First-principles data

With rev-vdW-DF2, we obtain for monoclinic Al9 Rh2 in P2<sub>1</sub>/c, monoclinic a highest phonon frequency, without LO-TO splitting of 427 cm-1, a zero-point energy of 0.041 eV/atom and a vibrational entropy at 298 K per mole of formula units of 295.0 J/(mol K).
Calculations on CaCl2-type PtO<sub>2</sub> with rev-vdW-DF2 yield a highest phonon frequency, without LO-TO splitting of 691 cm-1, a zero-point energy of 0.076 eV/atom and a vibrational entropy at 298 K per mole of formula units of 49.8 J/(mol K).
Calculations on orthorhombic B16 Co5 in Pmma, orthorhombic with rev-vdW-DF2 yield a highest phonon frequency, without LO-TO splitting of 1066 cm-1, a zero-point energy of 0.099 eV/atom and a vibrational entropy at 298 K per mole of formula units of 233.2 J/(mol K).
With rev-vdW-DF2, we obtain for orthorhombic B6 C1 in Cmcm, orthorhombic a highest phonon frequency, without LO-TO splitting of 1195 cm-1, a zero-point energy of 0.131 eV/atom and a vibrational entropy at 298 K per mole of formula units of 40.7 J/(mol K).
Calculations on tetragonal Hf2 Zn1 in I4/mmm, tetragonal with rev-vdW-DF2 yield a highest phonon frequency, without LO-TO splitting of 177 cm-1, a zero-point energy of 0.021 eV/atom and a vibrational entropy at 298 K per mole of formula units of 125.6 J/(mol K).
With rev-vdW-DF2, we obtain for B-Nb2O5 in C2/c (remark: has imaginary modes) a highest phonon frequency, without LO-TO splitting of 950 cm-1, a zero-point energy of 0.069 eV/atom and a vibrational entropy at 298 K per mole of formula units of 130.4 J/(mol K).
Calculations on Ni4B3 in Pnma with rev-vdW-DF2 yield a highest phonon frequency, without LO-TO splitting of 767 cm-1, a zero-point energy of 0.063 eV/atom and a vibrational entropy at 298 K per mole of formula units of 136.1 J/(mol K).
With rev-vdW-DF2, we obtain for monoclinic B2 Pd5 in C2/c, monoclinic a highest phonon frequency, without LO-TO splitting of 532 cm-1, a zero-point energy of 0.040 eV/atom and a vibrational entropy at 298 K per mole of formula units of 210.5 J/(mol K).
With rev-vdW-DF2, we obtain for hexagonal B1 N1 in P-6m2, hexagonal a highest phonon frequency, without LO-TO splitting of 1456 cm-1, a zero-point energy of 0.153 eV/atom and a vibrational entropy at 298 K per mole of formula units of 14.8 J/(mol K).
Calculations on AlB2-type TiB2 in P6/mmm with rev-vdW-DF2 yield a highest phonon frequency, without LO-TO splitting of 896 cm-1, a zero-point energy of 0.102 eV/atom and a vibrational entropy at 298 K per mole of formula units of 28.1 J/(mol K).
Calculations on tetragonal P2 Rh3 in P-4m2, tetragonal with rev-vdW-DF2 (remark: has imaginary modes) yield a highest phonon frequency, without LO-TO splitting of 406 cm-1, a zero-point energy of 0.038 eV/atom and a vibrational entropy at 298 K per mole of formula units of 151.0 J/(mol K).
Calculations on orthorhombic P1 Sc3 in Pnma, orthorhombic with rev-vdW-DF2 yield a highest phonon frequency, without LO-TO splitting of 331 cm-1, a zero-point energy of 0.037 eV/atom and a vibrational entropy at 298 K per mole of formula units of 115.0 J/(mol K).
Calculations on monoclinic Hf1 I4 in C2/c, monoclinic with rev-vdW-DF2 (remark: has imaginary modes) yield a highest phonon frequency, without LO-TO splitting of 182 cm-1, a zero-point energy of 0.016 eV/atom and a vibrational entropy at 298 K per mole of formula units of 260.6 J/(mol K).
With rev-vdW-DF2, we obtain for Mn5Si3-type Zr<sub>5</sub>Si<sub>3</sub> a highest phonon frequency, without LO-TO splitting of 366 cm-1, a zero-point energy of 0.039 eV/atom and a vibrational entropy at 298 K per mole of formula units of 222.6 J/(mol K).
Calculations on AlB2-type TaB<sub>2</sub> with rev-vdW-DF2 yield a highest phonon frequency, without LO-TO splitting of 796 cm-1, a zero-point energy of 0.084 eV/atom and a vibrational entropy at 298 K per mole of formula units of 48.9 J/(mol K).
With rev-vdW-DF2, we obtain for A15 V<sub>3</sub>Al (remark: has imaginary modes) a highest phonon frequency, without LO-TO splitting of 351 cm-1, a zero-point energy of 0.035 eV/atom and a vibrational entropy at 298 K per mole of formula units of 129.1 J/(mol K).
Calculations on alpha-B2O3 in P3121 with rev-vdW-DF2 (remark: has imaginary modes) yield a highest phonon frequency, without LO-TO splitting of 1466 cm-1, a zero-point energy of 0.129 eV/atom and a vibrational entropy at 298 K per mole of formula units of 56.8 J/(mol K).
Calculations on rhombohedral F3 Ni1 in R-3, rhombohedral with rev-vdW-DF2 (remark: open d shells are described poorly without a U) yield a highest phonon frequency, without LO-TO splitting of 566 cm-1, a zero-point energy of 0.058 eV/atom and a vibrational entropy at 298 K per mole of formula units of 80.7 J/(mol K).
Calculations on cubic C3 Sc2 in I-43d, cubic with rev-vdW-DF2 (remark: has imaginary modes) yield a highest phonon frequency, without LO-TO splitting of 1440 cm-1, a zero-point energy of 0.074 eV/atom and a vibrational entropy at 298 K per mole of formula units of 103.7 J/(mol K).